First-principles data

When antifluorite dimagnesium carbide (-2.4% axial strain in the [001] direction) is calculated with PBEsol, the frequency of the lowest Γ-point optical mode (negative values denote imaginary frequencies) is 373.1 cm⁻¹, the average electronic part of the relative permittivity is 8.610 and the static refractive index n(0) averaged over directions is 2.934.
We ran LDA on monoclinic In₂Al₂N₃As [Cm, No. 8] and found that its computed energy band gap is 0.00 eV.
We ran MACE-MPA-0 (machine-learned potential) on hexagonal ordered Ru₂Ge₀.₅Sn₀.₅ [P-6m2, No. 187] and found that its second-order elastic constant C11 is 265.7 GPa, its second-order elastic constant C12 is 276.9 GPa, its second-order elastic constant C13 is 138.7 GPa, its second-order elastic constant C33 is 334.7 GPa and its second-order elastic constant C44 is 8.81 GPa.
When monoclinic AuCrF₄ [P2₁/m, No. 11] is calculated with r2SCAN, the net spin moment is 0.50 μB/atom.
We ran PBE+D3(BJ) on trigonal ZrVO₄ [P-3m1, No. 164] and found that its average volume per atom is 12.6 Å^3/atom.
When rhombohedral RuCo₃Si₄ [R3, No. 146] (+1% axial strain in the [1-100] direction) is calculated with PBEsol, the net spin moment is 0.10 μB/atom.
When tetragonal S₂MoO₉ [P4/mmm, No. 123] is calculated with PBE, the average volume per atom is 11.7 Å^3/atom.
We ran LAK on CaCu5-type GdCo₅ (-4.5% strain along [0001], no Poisson relaxation) and found that its net spin moment is 2.53 μB/atom. In the lab, unstrained GdCo5 (hexagonal, P6/mmm) shows a saturation moment per atom of 0.2 μB (0 K).
We ran LDA on wurtzite CdSe [P63mc] (+1.6% biaxial strain in the (0001) plane) and found that its frequency of the lowest Γ-point optical mode (negative values denote imaginary frequencies) is 34.52 cm⁻¹.
When orthorhombic ZnB₄Sn [Pmmm, No. 47] is calculated with PBEsol, the average volume per atom is 10.5 Å^3/atom.
When rhombohedral Li₂VNbO₆ [R-3, No. 148] (fixed Li₂TaNbO₆ cell) is calculated with PBE, the computed direct gap Eg,dir is 1.275 eV.
We ran HSE06@PBE on SrAl2HfO6 [P4/mmm] and found that its computed direct gap Eg,dir is 4.656 eV.